First-principles data

formula	system	theory	remark	result
amorphous 2:3:1 indium-gallium-zinc oxide	nearest metal to an H on metal at an O vacancy holding two H (charge 0)	HSE06 on r²SCAN geometries	such values missed their lab check; a learned potential made the glass; some sites include a lasting rearrangement of the glass	mean abs(C_Q) of ⁷¹Ga for 9 sites with Ga as that atom 19.2 MHz; min abs(C_Q) of ⁷¹Ga for 9 sites with Ga as that atom 7.1 MHz; ⁷¹Ga QCC magnitude (C_Q), max. of 9 sites where the metal is Ga 30.1 MHz; standard deviation (1σ) of the magnitude of the ⁷¹Ga quadrupolar coupling constant C_Q over 9 sites where that atom is Ga 7.0 MHz
amorphous 10:1:1 indium-gallium-zinc oxide	metal with a share of the trapped electrons at an O vacancy holding one H (charge -1; with two electrons trapped on metals)	r2SCAN	such values missed their lab check; a learned potential made the glass; most sites may ionize in a larger cell; some sites aren't minima in HSE06; some sites include a lasting rearrangement of the glass; most sites are probably less stable than at charge +1	mean abs(C_Q) of ⁷¹Ga for 7 sites with Ga as that atom 20.8 MHz; min abs(C_Q) of ⁷¹Ga for 7 sites with Ga as that atom 12.9 MHz; ⁷¹Ga QCC magnitude (C_Q), max. of 7 sites where the metal is Ga 52.4 MHz; standard deviation (1σ) of the magnitude of the ⁷¹Ga quadrupolar coupling constant C_Q over 7 sites where that atom is Ga 14.1 MHz
a-Ga-Zn-O (cation ratio Ga:Zn = 1:2)	nearest metal to an H on metal at an O vacancy holding two H (charge +2)	HSE06 on r²SCAN geometries	such values missed their lab check; a learned potential made the glass	mean abs(C_Q) of ⁷¹Ga for 4 sites with Ga as that atom 17.3 MHz; min abs(C_Q) of ⁷¹Ga for 4 sites with Ga as that atom 12.4 MHz; ⁷¹Ga QCC magnitude (C_Q), max. of 4 sites where the metal is Ga 20.6 MHz; standard deviation (1σ) of the magnitude of the ⁷¹Ga quadrupolar coupling constant C_Q over 4 sites where that atom is Ga 3.5 MHz
a-Ga-Zn-O (cation ratio Ga:Zn = 1:5)	metal with a share of the trapped electrons at an O vacancy (charge 0)	LAK on r²SCAN geometries	such values missed their lab check; a learned potential made the glass	mean abs(C_Q) of ⁷¹Ga for 17 sites with Ga as that atom 18.6 MHz; min abs(C_Q) of ⁷¹Ga for 17 sites with Ga as that atom 9.8 MHz; ⁷¹Ga QCC magnitude (C_Q), max. of 17 sites where the metal is Ga 30.7 MHz; standard deviation (1σ) of the magnitude of the ⁷¹Ga quadrupolar coupling constant C_Q over 17 sites where that atom is Ga 5.6 MHz
a-Ga2O3	metal with a share of the trapped electrons at an O vacancy (charge 0)	LAK on r²SCAN geometries	such values missed their lab check; a learned potential made the glass; some sites include a lasting rearrangement of the glass	mean abs(C_Q) of ⁷¹Ga for 62 sites with Ga as that atom 23.1 MHz; min abs(C_Q) of ⁷¹Ga for 62 sites with Ga as that atom 5.1 MHz; ⁷¹Ga QCC magnitude (C_Q), max. of 62 sites where the metal is Ga 36.4 MHz; standard deviation (1σ) of the magnitude of the ⁷¹Ga quadrupolar coupling constant C_Q over 62 sites where that atom is Ga 6.6 MHz; mean absolute quadrupolar coupling constant C_Q (e²qQ/h) of ⁷¹Ga over the 41 sites with 3 O neighbours 24.7 MHz; mean absolute quadrupolar coupling constant C_Q (e²qQ/h) of ⁷¹Ga over the 19 sites with 4 O neighbours 21.0 MHz
amorphous In-Ga-Zn oxide (In:Ga:Zn = 1:1:2)	metal with a share of the trapped electrons at an O vacancy holding one H (charge -1; with two electrons trapped on metals)	r2SCAN	such values missed their lab check; a learned potential made the glass; some sites may ionize in a larger cell; some sites include a lasting rearrangement of the glass; most sites are probably less stable than at charge +1	mean abs(C_Q) of ⁷¹Ga for 12 sites with Ga as that atom 22.5 MHz; min abs(C_Q) of ⁷¹Ga for 12 sites with Ga as that atom 14.0 MHz; ⁷¹Ga QCC magnitude (C_Q), max. of 12 sites where the metal is Ga 32.5 MHz; standard deviation (1σ) of the magnitude of the ⁷¹Ga quadrupolar coupling constant C_Q over 12 sites where that atom is Ga 5.8 MHz
amorphous InGaZnO4 (cooled at 3 K/ps)	metal atom (of those within 4 Å) whose 1s level changes most at an O vacancy (charge +2)	r2SCAN	such values missed their lab check; a learned potential made the glass; some sites aren't minima in HSE06; most sites include a lasting rearrangement of the glass	mean abs(C_Q) of ⁷¹Ga for 11 sites with Ga as that atom 39.1 MHz; min abs(C_Q) of ⁷¹Ga for 11 sites with Ga as that atom 10.5 MHz; ⁷¹Ga QCC magnitude (C_Q), max. of 11 sites where the metal is Ga 65.8 MHz; standard deviation (1σ) of the magnitude of the ⁷¹Ga quadrupolar coupling constant C_Q over 11 sites where that atom is Ga 20.1 MHz; mean absolute quadrupolar coupling constant C_Q (e²qQ/h) of ⁷¹Ga over the 4 sites with 3 O neighbours 62.8 MHz; mean absolute quadrupolar coupling constant C_Q (e²qQ/h) of ⁷¹Ga over the 5 sites with 4 O neighbours 24.7 MHz